DFT results

We ran transition-state theory with Eckart tunneling on PW6B95-D3(BJ)//ωB97X-D3(BJ) on the gas-phase allyl/chloride exchange between (C5H5)Ni(C3H5) and SiCl(CH3)3, forming (C5H5)NiCl and Si(CH2CHCH2)(CH3)3 (remark: not checked against measurements; needs a change of spin, so may be far slower; a path in another spin may be far faster) and found that its log10 of the high-pressure-limit rate constant (cm³ molecule⁻¹ s⁻¹) for the triplet pathway at 100 °C is -34.0, its log10 of the high-pressure-limit rate constant (cm³ molecule⁻¹ s⁻¹) for the triplet pathway at 200 °C is -29.9, its log10 of the high-pressure-limit rate constant (cm³ molecule⁻¹ s⁻¹) for the triplet pathway at 300 °C is -27.2 and its log10 of the high-pressure-limit rate constant (cm³ molecule⁻¹ s⁻¹) for the triplet pathway at 400 °C is -25.3.
We ran transition-state theory with Eckart tunneling on PW6B95-D3(BJ)//ωB97X-D3(BJ) on the gas-phase protolysis SiH(CH3)3 + HBr → SiBr(CH3)3 + H2 (remark: the same calculation in ωB97M-V missed its lab check on rates) and found that its log10 rate constant (cm3 molecule-1 s-1, 100 °C, high-P limit) is -28.9, its log10 rate constant (cm3 molecule-1 s-1, 200 °C, high-P limit) is -25.5, its log10 rate constant (cm3 molecule-1 s-1, 300 °C, high-P limit) is -23.3 and its log10 rate constant (cm3 molecule-1 s-1, 400 °C, high-P limit) is -21.7.
When the metathesis reaction BBr3 + SiCl4 → BBr2Cl + SiBrCl3 in the gas phase is calculated with transition-state theory with Eckart tunneling on PW6B95-D3(BJ)//ωB97X-D3(BJ) (remark: not checked against measurements), the log10 rate constant (cm3 molecule-1 s-1, 100 °C, high-P limit) is -33.0, the log10 rate constant (cm3 molecule-1 s-1, 200 °C, high-P limit) is -29.2, the log10 rate constant (cm3 molecule-1 s-1, 300 °C, high-P limit) is -26.6 and the log10 rate constant (cm3 molecule-1 s-1, 400 °C, high-P limit) is -24.8.
When the vapor-phase conversion of Pt(CH3)2(CO)2 into PtH(GeH3)(CH3)2(CO)2 via GeH4 oxidative addition is calculated with transition-state theory with Eckart tunneling on r2SCAN-D4//ωB97X-D3(BJ) (remark: the same calculation in ωB97M-V missed its lab check on rates; may be far slower at low pressure), the log10 rate constant (cm3 molecule-1 s-1, 100 °C, high-P limit) is -25.3, the log10 rate constant (cm3 molecule-1 s-1, 200 °C, high-P limit) is -22.8, the log10 rate constant (cm3 molecule-1 s-1, 300 °C, high-P limit) is -21.2 and the log10 rate constant (cm3 molecule-1 s-1, 400 °C, high-P limit) is -20.0.